Sn(SO₄)₂ (tin(IV) sulfate) [C2/m] by r²SCAN+rVV10 → electrons per atom (filled shells, O 2p) 4.8, band centre from the valence band top (filled shells, O 2p) -2.65 eV
Rh2AgZn9 [P4/mmm] by DFT-r2SCAN → electrons per atom (filled shells, Rh 4d) 8.9, band centre from the Fermi level (filled shells, Rh 4d) -2.57 eV, electrons per atom (filled shells, Ag 4d) 9.9, band centre from the Fermi level (filled shells, Ag 4d) -5.72 eV, electrons per atom (filled shells, Zn 3d) 10, band centre from the Fermi level (filled shells, Zn 3d) -7.83 eV